Computed values

1. Ga4Te2SeS (P3m1), P3m1 order with 0% unlike pairs: rSCAN (remark: doubtful: it includes the strain energy of another functional's geometry) energy relative to the P3m1 order with 25% unlike pairs 1.377 meV/atom
2. hexagonal TaB2, +1.5% biaxial strain in the (0001) plane: LAK density of states within about 0.2 eV of the Fermi level 0.336 states/eV per atom, mean Fermi velocity 8.724 10⁵ m/s, energy relative to the unstrained cell 7.400 meV/atom, mean in-plane stress, positive in tension 8.088 GPa
3. simple cubic Sb: DFT (PBE) density of states at the Fermi level 0.499 states/eV per atom, mean Fermi velocity 15.82 10⁵ m/s, shear modulus (Hill average) 23.75 GPa, Young's modulus (Hill average) 62.21 GPa, elastic constant C11 138.5 GPa, elastic constant C12 12.45 GPa; vs measured: Sb (A7, R-3m): shear modulus 19.6 GPa; Sb (R-3m): Young's modulus 77.9 GPa (298 K)
4. TlSnF3 (Pm-3m): SevenNet-l3i5 (machine-learned potential) volume 21.0 Å³/atom
5. MoAlB MAB phase (Cmcm): DFT (PBEsol) density of states within about 0.2 eV of the Fermi level 0.239 states/eV per atom
6. SnSiO4 (Cmmm), +0.8% biaxial strain in the (001) plane: GW (G0W0 from PBE) calculated smallest direct gap 4.039 eV
7. ScAsO4 (I-4): DFT (r2SCAN) formation energy -2.33 eV/atom
8. Mg3Cd3S4Se2 (Cm), +1.12% shear strain between [010] and [001]: DFT (PBEsol) mean distance to the nearest neighbour 2.643 Å, shortest distance from Se to its first shell of neighbours 2.700 Å, longest distance from Se to its first shell of neighbours 2.783 Å